Simulation summary

- Nb6Bi (P4/nmm): isotropic Eliashberg theory in PBEsol, with spin-orbit coupling Tc (iso. Eliashberg, w/ SOC) 9.6 K